Simulation summary

* an isolated pair of neutral Cs and Tl atoms, lowest electronic state found, classical scattering by the repulsive part of the potential, by centre-of-mass energy: scalar-relativistic Hartree-Fock (remark: not checked against measurements) MTCS at 100 eV 6.45 Å², MTCS at 300 eV 4.11 Å², MTCS at 1000 eV 2.39 Å², MTCS at 3000 eV 1.32 Å²
* Zn-doped Σ7 (21-30)[0001] symmetric tilt grain boundary of hcp Ru, solute at its minimum-energy site, area per solute 0.61 nm²: r2SCAN r<sub>min</sub>(Zn–Ru) measured from the solute 2.67 Å, q<sub>Bader</sub> of the Zn solute 0.39 e, zinc solute atomic volume from Voronoi analysis 17.0 Å³
* *CH<sub>2</sub>CCC → *CH<sub>2</sub>C + *C2 on NiSi(111) (Ni/Si-terminated, Si precoverage 13.0 nm⁻²), simulation cell of 1.16 nm² in the surface plane: harmonic transition-state theory on rev-vdW-DF2 (remark: this method missed its lab check on clean surfaces' barriers; the surface itself rearranges) log₁₀ of the forward rate constant k<sub>f</sub> (s⁻¹) at 200 °C -1.6, log₁₀ of the forward rate constant k<sub>f</sub> (s⁻¹) at 300 °C 1.1, log₁₀ of the forward rate constant k<sub>f</sub> (s⁻¹) at 400 °C 3.1, log10 of the site-normalized backward rate constant in s⁻¹ at unit coverages, 300 °C 3.6
* cyclo-CH<sub>2</sub>CH<sub>2</sub>CH<sub>2</sub>CH<sub>2</sub>CHCH adsorption structure on Mo(321): RPBE//rev-vdW-DF2 (remark: the same calculation in rev-vdW-DF2 missed its lab check) adsorption energy, with more negative values meaning stronger binding -0.64 eV, ΔE<sub>form</sub> (ref. CH<sub>4</sub>(g) and H<sub>2</sub>(g)) 5.38 eV
* indium gallium zinc oxide (space group P2/m), oxygen–zinc divacancy (V<sub>O</sub>–V<sub>Zn</sub>), Ga and Zn ordered in rows, charge 0, on the O site with 2 Ga at 1.88 to 2.15 Å and 2 Zn at 1.97 Å, atom: O with 2 Ga at 1.83 Å and 1 Zn at 2.14 Å, 2.1 Å from the defect: PBEsol ΔSCF on r2SCAN geometries (remark: such values missed their lab check) O 1s core-level shift relative to the same site in the perfect crystal -0.85 eV, O 1s core-level shift with respect to the site-averaged pristine bulk value -0.59 eV
* the gas-phase dissociative ionization e⁻ + BBrI → BI⁺ + Br + 2 e⁻: r2SCAN-D4//ωB97X-D3(BJ) (remark: not checked against measurements) thermochemical onset at 0 K 12.27 eV
* the gas-phase protolysis Co(CH2CHCH2)(CO)3 + HCOOH → Co(HCOO)(CO)3 + CH3CHCH2: transition-state theory with Eckart tunneling on PW6B95-D3(BJ)//ωB97X-D3(BJ) (remark: the same calculation in ωB97M-V missed its lab check on rates; needs a change of spin, so may be far slower) log10 of the high-pressure-limit rate constant (cm³ molecule⁻¹ s⁻¹) for the triplet pathway at 100 °C -22.3, log10 of the high-pressure-limit rate constant (cm³ molecule⁻¹ s⁻¹) for the triplet pathway at 200 °C -20.3, log10 of the high-pressure-limit rate constant (cm³ molecule⁻¹ s⁻¹) for the triplet pathway at 300 °C -18.9, log10 of the high-pressure-limit rate constant (cm³ molecule⁻¹ s⁻¹) for the triplet pathway at 400 °C -17.9
* reaction in which HO<sub>2</sub>⁻ in water oxidizes the silicon–silicon bond of the Si model cluster SiH(SiH<sub>3</sub>)(OH)-SiH<sub>3</sub>, stepwise oxidative pathway, 1 M etchant, 3 added explicit waters: ωB97M-V/C-PCM//B3LYP-D4 (remark: this method missed its lab check) Δ‡G at 25 °C (greatest increase from the reactants or any preceding local minimum) 26.9 kJ/mol, per-bond log10 TST rate (rate in s⁻¹) for 1 M etchant at T = 25 °C 8.1